Computed values

We ran SG4 on LaSH (space group P-6m2) and found that its mean atomic volume is 17 Å³/atom.
When O (space group Cmcm) (at 3 gigapascals) is calculated with DD-r²SCANH, the theoretical energy gap is 1.9 eV.
When BaTeSe2 (space group P4mm) (+2% (001) biaxial strain, out-of-plane dimension fixed) is calculated with BEEF-vdW, the theoretical energy gap is 0.0 eV.
When ScZnIn intermetallic (space group F-43m) is calculated with WC, the electronic density of states near the Fermi level (within about 0.2 eV) is 0.238 states/eV per atom and the mean carrier speed at the Fermi energy is 3.880 10⁵ m/s.